First-principles data

compound, space group, method, result
tetragonal barium calcium copper nitride BaCa₄Cu₂N₄, #130, DFT (r2SCAN), energy above the hull (EAH) 0.0 meV/atom; E_coh per atom 4.16 eV atom⁻¹; ρ_calc 3.80 g/cm^3
tetragonal intermetallic Nb₂PtAl, #123, DFT (r2SCAN), enthalpy of formation -0.58 eV atom⁻¹